{"compound": "HfTi2O6", "space_group": "P42/mnm", "method": "G0W0@r2SCAN (with r2SCAN's spin-orbit coupling added)", "calculated least direct gap by G0W0 with spin-orbit coupling [eV]": 3.94, "calculated excess of the least direct gap over the band gap by G0W0 with spin-orbit coupling [eV]": 0.09}